WC gives cubic CoRu<sub>3</sub> (Pm-3m, #221) a calculated band gap E<sub>g</sub> of 0.00 eV.